Computed values

## Fe2Rh2Ga (space group R-3m, #166)
DFT (r2SCAN) results
incompressibility: 192 GPa

## Mg15MnSi8O32 (space group R-3m)
r²SCAN0 results
density: 3.70 g cm⁻³
E_hull (compound itself excluded from the hull): 58 meV per atom